Calculated properties

| Formula | Symmetry | Theory | Theoretical smallest direct gap [eV] |
|---|---|---|---|
| Mg2ZrSnO6 | P4/mmm | DFT-PBE | 1.042 |